First-principles data

When Ta₃WMo₂(1 1 0) (P4/mmm) (4.5 Å film) is calculated with DFT-HSE06, the mean density of states in a window of roughly ±0.2 eV centred on EF is 0.881 states/eV per atom.

We ran r²SCAN+SOC on the (100) surface of WRu3 (I4/mmm) (3.8 Å film) and found that its mean density of states in a window of roughly ±0.2 eV centred on EF is 1.473 states/eV per atom.

We ran SG4 on a (001) thin film of HfZrCuSi₄ (about 7 Å thick (on the ordered crystal's own axes), with Au for the outermost Cu) (remark: doubtful) and found that its mean density of states in a window of roughly ±0.2 eV centred on EF is 0.562 states/eV per atom.

We ran DFT-PBEsol on Ca₂Fe₂Ge₂N(0 1 0) (C2/m) (3.9 Å film) and found that its mean density of states in a window of roughly ±0.2 eV centred on EF is 0.589 states/eV per atom.

When HfPdAgAl (F-43m) is calculated with optB86b-vdW, the mean density of states in a window of roughly ±0.2 eV centred on EF is 0.405 states/eV per atom and the Fermi velocity averaged over the Fermi surface is 5.197 10⁵ m/s.

When HfAuN (Pmmn) is calculated with DFT-r2SCAN, the mean density of states in a window of roughly ±0.2 eV centred on EF is 0.146 states/eV per atom.

We ran DFT-HSE06 on a (101) film of BaMg (about 12 Å thick, with La for the outermost Ba) and found that its mean density of states in a window of roughly ±0.2 eV centred on EF is 0.894 states/eV per atom.

We ran MS-B86bl on Mg₄AlSn(1 0 1) (P4/mmm) (11.6 Å film) (remark: doubtful) and found that its mean density of states in a window of roughly ±0.2 eV centred on EF is 0.444 states/eV per atom.

We ran EV93 on Rh₄Al (I4/m) and found that its mean density of states in a window of roughly ±0.2 eV centred on EF is 1.007 states/eV per atom.

We ran DFT-HSE06 on the (001) surface of CaAg4P2 (P42/mnm) (10.2 Å film) and found that its mean density of states in a window of roughly ±0.2 eV centred on EF is 0.143 states/eV per atom.

When YRh₃P (I4mm) is calculated with SG4, the mean density of states in a window of roughly ±0.2 eV centred on EF is 0.562 states/eV per atom.

We ran HSEsol on TaMo₂N₃(10-10) (P-31m) (12.9 Å film) and found that its mean density of states in a window of roughly ±0.2 eV centred on EF is 0.336 states/eV per atom.

When GeSeTe (P3m1) is calculated with rev-vdW-DF2, the mean density of states in a window of roughly ±0.2 eV centred on EF is 0.694 states/eV per atom and the Fermi velocity averaged over the Fermi surface is 5.811 10⁵ m/s.

When a (110) thin film of Mg₈La (about 14 Å thick ({100} on the underlying cubic axes), with In for the outermost Mg) is calculated with HSE03+SOC, the mean density of states in a window of roughly ±0.2 eV centred on EF is 0.506 states/eV per atom.

We ran DFT-r2SCAN on Sc₃Zn₄Al₂(0 1 0) (C2/m) (4.3 Å film) (remark: doubtful: the cells may differ in a second way, such as a distortion that only some of them made, so their differences needn't come from the stated change) and found that its mean density of states in a window of roughly ±0.2 eV centred on EF is 0.850 states/eV per atom.

We ran DFT-r2SCAN on the (110) surface of Zr3AuC (Cmcm) (6.5 Å film) and found that its mean density of states in a window of roughly ±0.2 eV centred on EF is 0.640 states/eV per atom.

When orthorhombic cobalt diselenide (Pnnm) is calculated with DFT-PBEsol, the mean density of states in a window of roughly ±0.2 eV centred on EF is 0.807 states/eV per atom.

We ran BEEF-vdW on In4SnTe5 (I4/mmm) and found that its mean density of states in a window of roughly ±0.2 eV centred on EF is 0.513 states/eV per atom.

When Sr₄Ca₃Zn₂ (C2/m) is calculated with HSEsol, the mean density of states in a window of roughly ±0.2 eV centred on EF is 0.917 states/eV per atom.

When Cu₂InSn(1 0 0) (Pmmn) (8.1 Å film) is calculated with DFT-HSE06 (remark: doubtful), the mean density of states in a window of roughly ±0.2 eV centred on EF is 0.363 states/eV per atom.

We ran DFT-PBEsol on fcc cobalt(1 1 0) (3.7 Å film) and found that its mean density of states in a window of roughly ±0.2 eV centred on EF is 1.560 states/eV per atom, its near-EF spin polarization is -80.36 % and its maximum site-projected spin moment is 1.864 μ_B.

We ran DFT-PBEsol on Pt₈Al(1 0 0) (I4/mmm) (16.5 Å film) and found that its mean density of states in a window of roughly ±0.2 eV centred on EF is 1.058 states/eV per atom.

We ran DFT-PBEsol on VCoNi₂Si₅ (Imm2) and found that its mean density of states in a window of roughly ±0.2 eV centred on EF is 0.364 states/eV per atom, its GH is 81.75 GPa, its Hill Young's modulus EH is 213.2 GPa, its ν (Hill average) is 0.304, its polycrystalline longitudinal sound velocity is 7.432 km/s and its shear sound speed (polycrystalline) is 3.943 km/s.

We ran DFT (LDA) on MoPt₃ (I4/mmm) and found that its mean density of states in a window of roughly ±0.2 eV centred on EF is 0.781 states/eV per atom and its Fermi velocity averaged over the Fermi surface is 4.254 10⁵ m/s.